Calculated properties

[HISS] niobium gallium carbide MAX phase, biaxial ε∥ = +0.75%, (0001) plane: average DOS within approximately ±0.2 eV of the Fermi level = 0.336 states/eV per atom, ΔE vs. the undeformed cell = 1.714 meV/atom, mean biaxial stress (tension positive) = 2.114 GPa